Simulation summary

According to ωB97X-D3(BJ), the gas-phase abstraction AlH(CH3)2 + CF3 → Al(CH3)2 + CHF3 has a q_Hirshfeld(Al) in product 1 of 0.37 e, a d(C–H) of the new bond in the second product of 1.10 Å, a MBO(C–H) for the new bond in the second product of 0.99 and a Hirshfeld charge on C in the second product of 0.21 e.